{"compound": "SnSi3Ge4", "space_group": "Pmm2", "system": "+1% biaxial strain in the (001) plane", "method": "PET-OMat-S (machine-learned potential)", "remark": "without LO-TO splitting", "highest zone-center phonon frequency [cm⁻¹]": 383}
{"compound": "rock-salt LaAs", "space_group": "Fm-3m", "system": "at 3 GPa", "method": "GGA-PBE", "remark": "without LO-TO splitting", "highest zone-center phonon frequency [cm⁻¹]": 134}